DFT results

Task: estimate the HSE06 result for tetragonal ordered ZnS0.5Te0.5 (P-4m2) (ε_[001] = -0.8%, uniaxial).
Answer: calculated smallest direct gap 1.941 eV

Task: estimate the r2SCAN-L result for rhombohedral Rb4AgH5 (R-3m).
Answer: volume 21.5 Å³ per atom